Task: estimate the DFT-r2SCAN result for Ca₂Ga₂O₅ in Ima2, No. 46 (under uniaxial strain of -2.4% in the [010] direction).
Answer: median energy of optical excitations 9.738 eV, E(ε) − E(0) 3.996 meV atom⁻¹ and longitudinal stress in uniaxial tension (+) or compression (−) -4.221 GPa

Task: estimate the SCAN+rVV10 result for F₂TeTh in Pmmn, No. 59.
Answer: median energy of optical excitations 4.955 eV

Task: estimate the DFT-r2SCAN result for Cl₆Fr₂Te in Fm3̄m, No. 225 (ε_biax = +1.6% in the (110) plane).
Answer: median energy of optical excitations 7.252 eV, E(ε) − E(0) 0.725 meV atom⁻¹ and avg. in-plane stress (+ = tension) 0.332 GPa

Task: estimate the DFT-PBEsol result for Mg₃S₂Se in P6₃mc, No. 186 (pressure: 2 GPa).
Answer: median energy of optical excitations 6.584 eV

Q: What does HSE06+BSE give for MoSe₂ in P6̄m2, No. 187 (pressure: 0.5 GPa)?
A: The median energy of optical excitations is 3.702 eV.

Task: estimate the mBJ result for LuScCu2O2Se2 in P4mm (-3% uniaxial strain along [110]).
Answer: median energy of optical excitations 6.013 eV

Q: What does DFT-r2SCAN give for Cd2LuSbO6 in C2/m?
A: The median energy of optical excitations is 8.862 eV.

Task: estimate the DFT-PBEsol result for stannite Cu₂GeS₄Zn in I4̄2m, No. 121 (shear strain of +1.5% between the [001] and [100] directions).
Answer: median energy of optical excitations 4.256 eV, E(ε) − E(0) 0.646 meV atom⁻¹ and shear component of the stress tensor 0.752 GPa

Task: estimate the DFT-PBEsol result for CdHg₂Se₆Zn₃ in Pmm2, No. 25.
Answer: median energy of optical excitations 3.774 eV

Q: What does G0W0+BSE give for Ga₅H₉ in I4mm, No. 107 (pressure: 0.5 GPa)?
A: The median energy of optical excitations is 6.077 eV.

Q: What does r2SCAN+D3(BJ) give for HfS₂ in P6₃/mmc, No. 194 (keeping the TiS₂ lattice)?
A: The median energy of optical excitations is 4.620 eV.

Task: estimate the r2SCAN+D3(BJ) result for S₂Sn in P6̄m2, No. 187.
Answer: median energy of optical excitations 5.223 eV

Q: What does GW (G0W0 from HSE06) give for ordered MgS₀.₂₅Se₀.₅Te₀.₂₅ in Fmm2, No. 42?
A: The median energy of optical excitations is 7.601 eV.

Q: What does G0W0+BSE give for AgCdCsTe₂ in I4̄m2, No. 119?
A: The median energy of optical excitations is 4.787 eV.

Q: What does HSE06+BSE give for Cd₂GeO₄ in I4/mmm, No. 139?
A: The median energy of optical excitations is 7.821 eV.

Q: What does DFT-r2SCAN give for Ga2AlB2N5 in Imm2 (+5.4% shear strain between [010] and [001])?
A: The median energy of optical excitations is 9.715 eV, the E(ε) − E(0) is 18.27 meV atom⁻¹ and the shear component of the stress tensor is 12.26 GPa.

Q: What does HSE06+BSE give for CsSeTl in P4/nmm, No. 129?
A: The median energy of optical excitations is 3.759 eV.

Q: What does G0W0+BSE give for HIrS2 in Pmn21?
A: The median energy of optical excitations is 2.597 eV.

Q: What does mBEEF give for SiS2 in P-3m1 (on the lattice of SiSe2)?
A: The median energy of optical excitations is 6.720 eV.

Task: estimate the DFT-PBEsol result for BeMg2SeTe2 in Imm2 (-1.2% biaxial strain in the (010) plane).
Answer: median energy of optical excitations 5.128 eV, E(ε) − E(0) 1.873 meV atom⁻¹ and avg. in-plane stress (+ = tension) -0.908 GPa

Q: What does SCAN give for chalcopyrite As₂MgSi?
A: The median energy of optical excitations is 4.532 eV.

Q: What does DFT-r2SCAN give for AgAlO₂ in P6₃/mmc, No. 194 (biaxially strained by +2.4% in the (112̄0) plane, cell otherwise fixed)?
A: The median energy of optical excitations is 5.054 eV, the E(ε) − E(0) is 17.05 meV atom⁻¹ and the avg. in-plane stress (+ = tension) is 10.02 GPa.

Task: estimate the DFT-r2SCAN result for AgAlSe₂ in P4̄m2, No. 115 (ε_biax = +3% in the (001) plane).
Answer: median energy of optical excitations 5.747 eV, E(ε) − E(0) 8.564 meV atom⁻¹ and avg. in-plane stress (+ = tension) 1.839 GPa

Q: What does DFT-HSE06 give for Cu₂SiTe₄Zn in Fmm2, No. 42?
A: The median energy of optical excitations is 4.473 eV.